DFT results

PBE predicts that InAl7N8 [Pm] (remark: without LO-TO splitting) has a highest optical phonon frequency at Γ of 804 cm^-1.

PBE gives CaHfO2S [P4/mmm] (at 6 GPa) (remark: without LO-TO splitting) a highest optical phonon frequency at Γ of 587 cm^-1.

PBEsol predicts that defect chalcopyrite In2Se4Zn (-2% isotropic strain within the (001) plane) (remark: without LO-TO splitting) has a highest optical phonon frequency at Γ of 223 cm^-1.

r2SCAN predicts that cubic perovskite BaMoO3 [Pm-3m] (at 10 GPa) (remark: without LO-TO splitting) has a highest optical phonon frequency at Γ of 605 cm^-1.

PBEsol predicts that NaTlO [P63mc] (-0.5% biaxial strain in the (0001) plane) (remark: without LO-TO splitting) has a highest optical phonon frequency at Γ of 425 cm^-1.

LDA predicts that ordered Ga0.5Al0.5N [P3m1, #156] (remark: without LO-TO splitting) has a highest optical phonon frequency at Γ of 721 cm^-1.

PET-MAD-S 1.6 (machine-learned potential) predicts that a sheet of SnBiSbSe4 (remark: without LO-TO splitting) has a highest optical phonon frequency at Γ of 191 cm^-1.

PBEsol gives AlGaB2As4 [P-42m] (on the lattice of AlGaB2P4) (remark: without LO-TO splitting) a highest optical phonon frequency at Γ of 689 cm^-1.